[vdW-DF-cx] PdTiMoSe6, sheet, +2.4% biaxial strain in its plane: computed energy gap = 0.00 eV
[r2SCAN+rVV10] trigonal Se (space group P3221), +3.6% biaxial strain in the (11-20) plane, other dimensions held: computed energy gap = 0.83 eV [measured: unstrained Se (gray, helical chains, P3121): band gap = 1.84 eV]